DFT results

Crystal  Space group  Theory  Result
W5V3  P4/mmm, #123  DFT-r2SCAN  modulus of elasticity in shear 99 GPa; Young modulus 266 GPa
GaScO3  P63cm, #185  DFT-r2SCAN  clamped-ion dielectric permittivity ε(∞) 4.16